Calculated properties

r²SCAN run on Na3 S6 Sb2 Sc1 (C2/m) finished: density-of-states mass of conduction electrons = 1.4 m_e, electron effective density of states (Nc) at 300 K = 4.2e+19 cm⁻³, E_CB2 − E_CB1 = 0.59 eV, effective mass of a hole (m*h) = 0.50 m_e, m*_DOS,h = 0.97 m_e, Nv at 300 K = 2.4e+19 cm⁻³
r²SCAN run on Au2 In1 Mn1 (P2/m) finished: calculated band-gap energy = 0.00 eV